1. hexagonal TiSiC2 in P63mc, No. 186: LAK (remark: doubtful: it includes the strain energy of another functional's geometry) E_form -0.2 eV atom⁻¹
2. orthorhombic ZrGe3O8 in C222, No. 21: PBE crystal density 5.118 g/cm³, avg. NN distance r_NN 1.931 Å, lattice parameter a 5.397 Å, unit-cell edge length b 9.707 Å, lattice parameter c 5.414 Å, average distance from the Ge site to its 6 nearest neighbors 1.937 Å
3. monoclinic AlInGa4P4As2 in Cm, No. 8, +2% biaxial strain in (100), no Poisson relaxation: PBE+D4 conduction-band effective mass 0.07 m₀
4. tetragonal WSe3 in P4/ncc, No. 130, (001)-plane biaxial strain: -1%: optB88-vdW harmonic average of the effective mass of holes over crystal directions 3.041 m₀, E_strain 2.487 meV per atom, avg. in-plane stress (+ = tension) -1.347 GPa
5. LiAuSb in F-43m: LDA V/N 20 Å³/atom
6. tetragonal Al3PAs2 in I-4m2, No. 119: PBEsol theoretical smallest direct gap 1.739 eV
7. monoclinic TiCl4 in P2/c, No. 13: vdW-DF-cx (remark: doubtful) harmonic average of the effective mass of holes over crystal directions 2.080 m₀
8. orthorhombic Ni3Zn3Sn2 in Pmm2, No. 25, -2% strain applied along the [001] axis: PBE largest Ni–ligand distance in the first coordination shell 3.128 Å, mean ε_trans 0.807 %
9. orthorhombic PtPb4 in Ccce, No. 68: LDA N(E) within ~0.4 eV of E_F 0.426 states/eV per atom
10. La2ScTiO6 in Pm, on the lattice of La2LuScO6: WC N(E) within ~0.2 eV of E_F 0.292 states/eV per atom, spin polarization near the Fermi level 89.72 %, maximum spin magnetic moment on a single atom 0.718 μB
11. tetragonal SrPbZr2O6 in P4/mmm, No. 123: r²SCAN E_form -3.2 eV atom⁻¹
12. cubic CaRuO3 in Pm-3m: PBE (remark: doubtful) maximum spin magnetic moment on a single atom 1.076 μB
13. monoclinic Pt2PdNiSi4 in Pm, No. 6, at p = 16 GPa: PBE V/N 13 Å³/atom
14. monoclinic NbVO5 in Cm, No. 8, -3.6% biaxial strain in (001), no Poisson relaxation: PBEsol (remark: doubtful) harmonic average of the effective mass of holes over crystal directions 1.956 m₀
15. orthorhombic GeZr2O6 in Immm, No. 71: r²SCAN E_form -2.7 eV atom⁻¹
16. trigonal PbMg2Se3 in P-3m1, No. 164: PBE E_form -1.0 eV atom⁻¹
17. BaLu2Zr in P-6m2: rSCAN theoretical bandgap energy 0.0 eV
18. monoclinic Si3CO8 in C2, No. 5: GW (G₀W₀@PBE) theoretical bandgap energy 8.9 eV
19. KYSn2O6 in Fm-3m: MACE-MPA-0 (machine-learned potential) E_form -2.0 eV atom⁻¹
20. Sc2Ge2Se2S3 in P3m1, -1% biaxial strain in the (0001) plane: r2SCAN+rVV10 E_strain 1.820 meV per atom, avg. in-plane stress (+ = tension) -1.364 GPa
21. RuPt4 in I4/mmm, +0.75% biaxial strain in the (001) plane: PBE (remark: doubtful) N(E) within ~0.2 eV of E_F 1.284 states/eV per atom, E_strain 1.919 meV per atom
22. MgS in F-43m: PBE Poisson's ratio (Hill) 0.347, v_L (polycrystal) 6.283 km/s, shear sound speed (polycrystalline) 3.039 km/s, elastic Debye temperature θ_D 357.1 K
23. SrNb3C6 in R3m: MACE-MPA-0 (machine-learned potential) V/N 13 Å³/atom
24. PbF4 in I4/mmm: GW (G₀W₀@PBE) theoretical smallest direct gap 4.014 eV